Relaxed structures from a DFT study of Au on Ge's site at the 30° Shockley partial in Ge (Fd-3m)

They can include metastable forms and reference structures, such as a clean host or a free molecule. Learned potentials proposed many of the starting structures, and made any amorphous part.

The defect in the perfect supercell (AuGe575, charge -2, net moment 1 μB), relaxed in r2SCAN:
576
Lattice="20.8635 -19.6703 0 20.8635 19.6703 0 0 0 16.0607" pbc="T T T"
Ge 20.864 -17.212 0.001
Ge 23.18 -16.393 0.001
Ge 16.228 -13.931 0.001
Ge 23.181 -13.935 0.002
Ge 18.546 -13.111 0
Ge 25.497 -13.116 0.001
Ge 11.59 -10.655 0
Ge 18.546 -10.653 0.001
Ge 25.499 -10.657 0.004
Ge 13.908 -9.834 0
Ge 20.864 -9.835 0
Ge 13.91 -7.376 0
Ge 20.865 -7.377 0
Ge 27.811 -7.376 0.018
Ge 9.272 -6.555 -0.001
Ge 16.227 -6.556 0
Ge 23.183 -6.559 0.001
Ge 9.273 -4.097 0
Ge 16.23 -4.098 0
Ge 23.191 -4.1 0.001
Ge 4.632 -3.28 0
Ge 11.591 -3.276 0
Ge 18.549 -3.279 0
Ge 25.512 -3.285 -0.001
Ge 4.635 -0.821 0
Ge 11.592 -0.818 0
Ge 18.548 -0.82 -0.001
Ge 25.509 -0.825 0
Ge 32.453 -0.816 0.017
Ge 39.409 -0.82 -0.001
Ge -0.002 -0.001 0.002
Ge 6.953 -0.001 0.001
Ge 13.91 0.004 -0.001
Ge 20.867 0 0
Ge 27.829 -0.008 -0.001
Ge 6.954 2.457 0
Ge 13.909 2.462 -0.002
Ge 20.864 2.46 -0.001
Ge 27.822 2.452 0.001
Ge 34.774 2.461 0.004
Ge 9.272 3.279 0.002
Ge 23.183 3.278 -0.001
Ge 30.139 3.279 0
Ge 37.092 3.283 0
Ge 9.273 5.736 -0.001
Ge 23.179 5.738 -0.002
Ge 30.135 5.737 0
Ge 11.59 6.567 0.002
Ge 25.498 6.556 -0.001
Ge 32.453 6.557 0
Ge 25.496 9.016 -0.002
Ge 27.814 9.837 -0.001
Ge 13.896 9.892 0.007
Ge 27.817 12.296 -0.001
Ge 13.834 12.352 0.008
Ge 16.174 13.107 0.009
Ge 23.178 15.571 -0.002
Ge 18.537 16.389 0.002
Ge 19.702 -16.393 2.008
Ge 19.703 -13.935 2.009
Ge 26.661 -13.932 2.008
Ge 15.067 -13.111 2.008
Ge 22.02 -13.115 2.009
Ge 15.067 -10.653 2.009
Ge 22.02 -10.656 2.01
Ge 28.981 -10.65 2.005
Ge 10.43 -9.834 2.007
Ge 17.385 -9.834 2.008
Ge 24.337 -9.836 2.01
Ge 31.299 -9.827 2.001
Ge 10.433 -7.375 2.006
Ge 17.386 -7.376 2.008
Ge 24.328 -7.377 2.017
Ge 31.297 -7.366 2.001
Ge 12.75 -6.556 2.006
Ge 19.705 -6.558 2.008
Ge 26.642 -6.563 2.015
Ge 33.625 -6.565 2.042
Ge 5.794 -4.098 2.007
Ge 12.752 -4.097 2.007
Ge 19.709 -4.1 2.007
Ge 26.673 -4.103 2.008
Ge 33.604 -4.104 2.003
Ge 8.113 -3.278 2.008
Ge 15.07 -3.277 2.007
Ge 22.028 -3.28 2.007
Ge 29.001 -3.295 1.991
Ge 35.925 -3.285 2
Ge 1.16 -0.82 2.008
Ge 8.114 -0.82 2.008
Ge 15.07 -0.818 2.007
Ge 22.027 -0.821 2.007
Ge 28.986 -0.831 2.008
Ge 35.928 -0.825 2.005
Ge 3.477 0 2.009
Ge 10.432 0 2.009
Ge 17.389 0.001 2.006
Ge 24.347 -0.003 2.006
Ge 31.296 0.016 2.014
Ge 38.245 -0.003 2.006
Ge 3.479 2.459 2.008
Ge 10.433 2.458 2.008
Ge 17.386 2.46 2.004
Ge 24.343 2.456 2.007
Ge 31.291 2.47 2.016
Ge 38.248 2.456 2.008
Ge 5.796 3.28 2.008
Ge 12.751 3.28 2.008
Ge 19.704 3.281 2.006
Ge 26.662 3.275 2.007
Ge 33.612 3.282 2.009
Ge 12.75 5.738 2.006
Ge 19.699 5.741 2.003
Ge 26.658 5.735 2.007
Ge 33.612 5.739 2.01
Ge 8.115 6.561 2.007
Ge 15.069 6.557 2.011
Ge 22.019 6.559 2.006
Ge 28.976 6.558 2.007
Ge 15.055 9.015 1.995
Ge 22.016 9.018 2.003
Ge 28.975 9.017 2.006
Ge 17.372 9.845 2.004
Ge 24.336 9.835 2.006
Ge 17.385 12.307 1.996
Ge 24.338 12.294 2.004
Ge 19.706 13.112 2.011
Ge 26.656 13.114 2.006
Ge 19.705 15.572 2.006
Ge 22.021 16.391 2.009
Ge 20.863 -17.213 4.015
Ge 23.18 -16.392 4.016
Ge 16.225 -13.935 4.016
Ge 23.183 -13.933 4.016
Ge 18.542 -13.114 4.016
Ge 25.5 -13.112 4.016
Ge 11.588 -10.653 4.016
Ge 18.543 -10.655 4.017
Ge 25.502 -10.653 4.016
Ge 13.907 -9.833 4.015
Ge 20.86 -9.835 4.017
Ge 27.82 -9.833 4.014
Ge 13.907 -7.375 4.015
Ge 20.856 -7.377 4.02
Ge 27.816 -7.374 4.018
Ge 9.274 -6.556 4.013
Ge 16.225 -6.556 4.015
Ge 23.171 -6.558 4.022
Ge 30.138 -6.563 4.013
Ge 9.274 -4.098 4.015
Ge 16.23 -4.098 4.015
Ge 23.188 -4.099 4.016
Ge 30.142 -4.103 4.016
Ge 37.084 -4.101 4.011
Ge 4.637 -3.278 4.016
Ge 11.592 -3.277 4.015
Ge 18.549 -3.281 4.014
Ge 25.509 -3.282 4.014
Ge 32.46 -3.278 4.013
Ge 4.638 -0.819 4.016
Ge 11.593 -0.82 4.015
Ge 18.549 -0.823 4.012
Ge 25.504 -0.823 4.017
Ge 32.45 -0.819 4.018
Ge 39.406 -0.823 4.014
Ge 6.956 0.002 4.016
Ge 13.912 0 4.015
Ge 20.867 -0.001 4.014
Ge 27.824 -0.007 4.014
Ge 34.771 -0.003 4.014
Ge 6.957 2.461 4.016
Ge 13.911 2.458 4.015
Ge 20.865 2.458 4.013
Ge 27.82 2.454 4.016
Ge 34.77 2.456 4.016
Ge 9.275 3.282 4.016
Ge 16.232 3.274 4.016
Ge 23.183 3.277 4.014
Ge 30.133 3.288 4.021
Ge 37.088 3.277 4.015
Ge 9.276 5.741 4.014
Ge 16.228 5.73 4.014
Ge 23.18 5.737 4.013
Ge 30.131 5.744 4.019
Ge 11.594 6.563 4.014
Ge 18.543 6.56 4.013
Ge 25.499 6.556 4.014
Ge 32.451 6.56 4.016
Ge 11.591 9.023 4.011
Ge 18.538 9.021 4.009
Ge 25.498 9.015 4.013
Ge 13.913 9.839 4.011
Ge 20.859 9.836 4.013
Ge 27.816 9.838 4.013
Ge 13.904 12.298 4.035
Ge 20.871 12.296 4.014
Ge 27.82 12.296 4.011
Ge 16.225 13.109 4.011
Ge 23.188 13.113 4.016
Ge 23.183 15.572 4.015
Ge 18.541 16.387 4.014
Ge 20.86 19.668 4.015
Ge 19.702 -16.394 6.023
Ge 19.703 -13.935 6.023
Ge 26.662 -13.93 6.023
Ge 15.065 -13.114 6.023
Ge 22.021 -13.114 6.023
Ge 15.065 -10.655 6.023
Ge 22.023 -10.655 6.024
Ge 28.98 -10.649 6.024
Ge 10.429 -9.832 6.023
Ge 17.382 -9.835 6.023
Ge 24.341 -9.835 6.024
Ge 10.431 -7.375 6.023
Ge 17.38 -7.376 6.024
Ge 24.339 -7.375 6.025
Ge 31.295 -7.372 6.027
Ge 12.749 -6.556 6.023
Ge 19.695 -6.557 6.025
Ge 26.66 -6.56 6.027
Ge 33.617 -6.559 6.021
Ge 5.798 -4.097 6.022
Ge 12.751 -4.098 6.023
Ge 19.708 -4.098 6.024
Ge 26.665 -4.1 6.025
Ge 33.609 -4.099 6.027
Ge 8.115 -3.277 6.023
Ge 15.07 -3.279 6.023
Ge 22.028 -3.279 6.024
Ge 28.986 -3.285 6.026
Ge 35.93 -3.285 6.023
Ge 1.159 -0.821 6.023
Ge 8.117 -0.818 6.023
Ge 15.071 -0.821 6.022
Ge 22.026 -0.82 6.024
Ge 28.98 -0.825 6.025
Ge 35.927 -0.825 6.024
Ge 3.477 0.001 6.023
Ge 10.434 0.002 6.023
Ge 17.392 -0.008 6.021
Ge 24.345 -0.002 6.025
Ge 31.297 0.001 6.026
Ge 38.246 -0.004 6.023
Ge 17.391 2.448 6.02
Ge 3.479 2.459 6.023
Ge 10.435 2.461 6.023
Ge 24.341 2.457 6.024
Ge 31.292 2.459 6.025
Ge 38.247 2.455 6.023
Ge 5.797 3.281 6.023
Ge 12.753 3.281 6.022
Ge 19.706 3.278 6.021
Ge 26.661 3.275 6.024
Ge 33.611 3.278 6.024
Ge 12.751 5.74 6.022
Ge 19.704 5.738 6.02
Ge 26.657 5.735 6.024
Ge 33.61 5.737 6.023
Ge 8.117 6.561 6.023
Ge 15.072 6.555 6.02
Ge 22.022 6.556 6.021
Ge 28.972 6.565 6.024
Ge 15.064 9.012 6.019
Ge 22.021 9.015 6.02
Ge 28.973 9.022 6.023
Ge 10.437 9.838 6.024
Ge 17.383 9.838 6.02
Ge 24.34 9.835 6.021
Ge 17.388 12.299 6.018
Ge 24.353 12.294 6.02
Ge 19.708 13.111 6.02
Ge 26.667 13.114 6.021
Ge 19.703 15.571 6.022
Ge 22.021 16.39 6.022
Ge 20.863 -17.213 8.03
Ge 23.181 -16.392 8.03
Ge 16.225 -13.935 8.03
Ge 23.183 -13.933 8.03
Ge 18.542 -13.114 8.03
Ge 25.501 -13.112 8.031
Ge 11.588 -10.653 8.03
Ge 18.543 -10.655 8.03
Ge 25.502 -10.653 8.031
Ge 13.906 -9.833 8.031
Ge 20.86 -9.835 8.03
Ge 27.821 -9.833 8.034
Ge 13.907 -7.375 8.031
Ge 20.858 -7.377 8.029
Ge 27.82 -7.374 8.035
Ge 9.273 -6.556 8.032
Ge 16.224 -6.556 8.032
Ge 23.175 -6.558 8.03
Ge 30.143 -6.564 8.045
Ge 9.274 -4.098 8.031
Ge 16.229 -4.098 8.031
Ge 23.189 -4.099 8.033
Ge 30.144 -4.104 8.037
Ge 37.085 -4.102 8.034
Ge 4.637 -3.277 8.029
Ge 11.592 -3.278 8.03
Ge 18.549 -3.279 8.032
Ge 25.511 -3.282 8.037
Ge 32.463 -3.282 8.044
Ge 4.639 -0.819 8.03
Ge 11.593 -0.82 8.03
Ge 18.548 -0.822 8.032
Ge 25.505 -0.823 8.033
Ge 32.452 -0.822 8.035
Ge 39.406 -0.824 8.031
Ge 6.956 0.002 8.03
Ge 13.911 0 8.03
Ge 20.866 0 8.032
Ge 27.826 -0.008 8.037
Ge 34.771 -0.004 8.034
Ge 6.958 2.461 8.03
Ge 13.911 2.458 8.03
Ge 20.864 2.459 8.031
Ge 27.82 2.453 8.033
Ge 34.77 2.455 8.031
Ge 9.275 3.282 8.03
Ge 16.233 3.27 8.024
Ge 23.183 3.278 8.032
Ge 30.134 3.285 8.03
Ge 37.088 3.277 8.031
Ge 9.276 5.742 8.032
Ge 16.23 5.724 8.023
Ge 23.179 5.737 8.031
Ge 30.132 5.742 8.029
Ge 11.595 6.563 8.031
Ge 18.544 6.559 8.027
Ge 25.498 6.556 8.031
Ge 32.451 6.559 8.03
Ge 11.593 9.022 8.035
Ge 18.541 9.018 8.03
Ge 25.497 9.015 8.031
Ge 13.915 9.836 8.027
Ge 20.861 9.836 8.027
Ge 27.814 9.839 8.032
Ge 13.906 12.296 8.003
Ge 20.878 12.295 8.022
Ge 27.819 12.296 8.032
Ge 16.228 13.107 8.026
Ge 23.192 13.113 8.023
Ge 23.184 15.572 8.029
Ge 18.541 16.387 8.031
Ge 20.86 19.668 8.03
Ge 19.702 -16.393 10.038
Ge 19.703 -13.934 10.037
Ge 26.662 -13.932 10.039
Ge 15.067 -13.111 10.037
Ge 22.02 -13.114 10.037
Ge 15.067 -10.653 10.038
Ge 22.021 -10.656 10.037
Ge 28.983 -10.65 10.043
Ge 10.429 -9.834 10.039
Ge 17.385 -9.834 10.038
Ge 24.338 -9.836 10.038
Ge 10.432 -7.375 10.039
Ge 17.386 -7.375 10.038
Ge 24.334 -7.377 10.035
Ge 12.749 -6.556 10.04
Ge 19.704 -6.558 10.039
Ge 26.651 -6.564 10.041
Ge 33.64 -6.576 10.003
Ge 5.794 -4.097 10.038
Ge 12.751 -4.097 10.039
Ge 19.709 -4.099 10.039
Ge 26.676 -4.104 10.044
Ge 8.113 -3.278 10.038
Ge 15.07 -3.277 10.039
Ge 22.028 -3.28 10.04
Ge 35.927 -3.287 10.046
Ge 1.161 -0.82 10.037
Ge 8.114 -0.82 10.038
Ge 15.07 -0.818 10.039
Ge 22.027 -0.82 10.039
Ge 28.988 -0.833 10.044
Ge 35.929 -0.827 10.042
Ge 3.477 0.001 10.037
Ge 10.432 0 10.037
Ge 17.389 0.001 10.04
Ge 24.347 -0.003 10.041
Ge 31.3 0.008 10.042
Ge 38.245 -0.003 10.04
Ge 3.479 2.459 10.038
Ge 10.433 2.458 10.037
Ge 17.385 2.46 10.04
Ge 24.343 2.456 10.039
Ge 31.293 2.464 10.036
Ge 38.248 2.456 10.038
Ge 5.796 3.28 10.038
Ge 12.751 3.28 10.036
Ge 19.704 3.281 10.038
Ge 26.661 3.276 10.04
Ge 33.612 3.282 10.038
Ge 12.751 5.738 10.039
Ge 19.699 5.741 10.039
Ge 26.658 5.735 10.039
Ge 33.612 5.739 10.037
Ge 15.073 6.549 10.024
Ge 8.116 6.561 10.04
Ge 22.018 6.559 10.038
Ge 28.975 6.558 10.04
Ge 15.062 9.001 10.036
Ge 22.016 9.018 10.039
Ge 28.974 9.017 10.039
Ge 10.438 9.842 10.047
Ge 17.375 9.843 10.031
Ge 24.336 9.836 10.038
Ge 17.4 12.304 10.034
Ge 24.338 12.295 10.039
Ge 19.715 13.111 10.023
Ge 26.656 13.115 10.039
Ge 19.705 15.571 10.038
Ge 22.021 16.391 10.036
Ge 31.308 -7.367 10.055
Ge 33.609 -4.114 10.054
Ge 29.004 -3.297 10.062
Ge 20.864 -17.212 12.045
Ge 23.18 -16.393 12.045
Ge 16.228 -13.931 12.044
Ge 23.181 -13.934 12.044
Ge 18.546 -13.111 12.046
Ge 25.497 -13.116 12.046
Ge 11.59 -10.655 12.046
Ge 18.546 -10.653 12.045
Ge 25.5 -10.656 12.044
Ge 13.908 -9.834 12.046
Ge 20.865 -9.835 12.046
Ge 13.909 -7.376 12.046
Ge 20.865 -7.376 12.046
Ge 27.824 -7.376 12.039
Ge 9.271 -6.556 12.046
Ge 16.227 -6.556 12.046
Ge 23.183 -6.559 12.048
Ge 9.273 -4.097 12.046
Ge 16.23 -4.098 12.046
Ge 23.191 -4.099 12.047
Ge 4.633 -3.279 12.045
Ge 11.591 -3.276 12.046
Ge 18.549 -3.279 12.046
Ge 4.635 -0.821 12.046
Ge 11.592 -0.818 12.046
Ge 18.548 -0.82 12.046
Ge 25.509 -0.825 12.048
Ge 32.457 -0.828 12.041
Ge 39.409 -0.822 12.046
Ge 6.953 -0.001 12.045
Ge 13.91 0.003 12.046
Ge 20.867 0 12.047
Ge 6.955 2.457 12.046
Ge 13.909 2.462 12.046
Ge 20.863 2.46 12.046
Ge 27.822 2.452 12.047
Ge 34.773 2.46 12.044
Ge 9.273 3.28 12.044
Ge 16.226 3.286 12.047
Ge 23.183 3.278 12.046
Ge 30.138 3.279 12.048
Ge 37.092 3.282 12.046
Ge 9.274 5.737 12.047
Ge 16.218 5.746 12.047
Ge 23.179 5.738 12.046
Ge 30.135 5.737 12.047
Ge 11.591 6.57 12.043
Ge 18.537 6.566 12.044
Ge 25.498 6.557 12.046
Ge 32.453 6.557 12.046
Ge 18.529 9.026 12.046
Ge 25.496 9.016 12.046
Ge 20.851 9.839 12.044
Ge 27.814 9.837 12.046
Ge 13.908 9.883 12.015
Ge 13.857 12.334 12.032
Ge 20.851 12.299 12.047
Ge 27.817 12.296 12.046
Ge 16.185 13.098 12.012
Ge 23.173 13.112 12.046
Ge 23.178 15.571 12.046
Ge 18.534 16.387 12.042
Ge 20.861 19.669 12.044
Ge 27.814 -9.838 12.05
Ge 30.155 -6.597 12.093
Ge 30.18 -4.13 12.065
Ge 37.083 -4.108 12.057
Ge 25.512 -3.285 12.05
Ge 32.5 -3.288 12.093
Ge 27.829 -0.008 12.05
Ge 34.774 0.004 12.05
Ge 11.596 9.027 12.059
Au 33.592 -6.547 14.035
Ge 15.033 9.054 14.046
Ge 17.361 9.851 14.05
Ge 17.338 12.312 14.045
Ge 19.716 -16.375 14.053
Ge 26.641 -13.959 14.054
Ge 19.713 -13.921 14.053
Ge 15.068 -13.113 14.053
Ge 22.029 -13.106 14.053
Ge 15.068 -10.655 14.053
Ge 28.947 -10.702 14.054
Ge 22.029 -10.649 14.054
Ge 31.238 -9.869 14.053
Ge 10.43 -9.834 14.053
Ge 17.386 -9.835 14.053
Ge 24.345 -9.832 14.054
Ge 10.431 -7.375 14.053
Ge 17.387 -7.376 14.053
Ge 24.349 -7.374 14.054
Ge 31.336 -7.447 14.074
Ge 12.749 -6.556 14.053
Ge 19.705 -6.558 14.054
Ge 26.669 -6.566 14.056
Ge 5.794 -4.097 14.053
Ge 12.751 -4.097 14.053
Ge 19.71 -4.099 14.053
Ge 26.678 -4.106 14.055
Ge 33.7 -4.118 14.075
Ge 8.112 -3.277 14.053
Ge 15.07 -3.277 14.053
Ge 22.029 -3.28 14.054
Ge 29.002 -3.295 14.057
Ge 35.949 -3.215 14.053
Ge 1.152 -0.828 14.053
Ge 8.114 -0.819 14.053
Ge 15.07 -0.818 14.053
Ge 22.028 -0.821 14.054
Ge 28.992 -0.833 14.055
Ge 35.966 -0.777 14.054
Ge 3.468 -0.01 14.053
Ge 10.432 0.003 14.053
Ge 17.389 0.001 14.053
Ge 24.348 -0.003 14.054
Ge 31.309 -0.005 14.056
Ge 38.272 0.035 14.053
Ge 3.468 2.445 14.053
Ge 10.433 2.462 14.053
Ge 17.385 2.46 14.052
Ge 24.343 2.456 14.053
Ge 31.297 2.453 14.054
Ge 38.267 2.483 14.053
Ge 5.782 3.26 14.053
Ge 12.75 3.287 14.053
Ge 19.703 3.283 14.053
Ge 26.662 3.275 14.054
Ge 33.615 3.278 14.054
Ge 12.747 5.746 14.052
Ge 19.698 5.742 14.051
Ge 26.658 5.735 14.053
Ge 33.613 5.736 14.053
Ge 8.087 6.524 14.054
Ge 15.058 6.589 14.051
Ge 22.017 6.56 14.052
Ge 28.976 6.558 14.054
Ge 22.014 9.019 14.051
Ge 28.975 9.017 14.053
Ge 24.334 9.836 14.052
Ge 24.337 12.295 14.052
Ge 19.669 13.11 14.05
Ge 26.656 13.114 14.053
Ge 19.693 15.569 14.052
Ge 22.011 16.385 14.052
Ge 30.135 -6.596 16.031
Ge 37.085 -4.1 16.048
Ge 32.491 -3.27 16.031
Ge 11.589 9.024 16.047
Ge 27.813 -9.837 16.059
Ge 30.177 -4.128 16.051
Ge 34.773 0.005 16.058
Ge 16.226 3.287 16.057
Ge 16.218 5.747 16.054
Ge 18.537 6.566 16.058
Ge 18.529 9.026 16.054
Ge 20.851 9.839 16.058
Ge 20.851 12.299 16.054
Ge 23.172 13.112 16.058
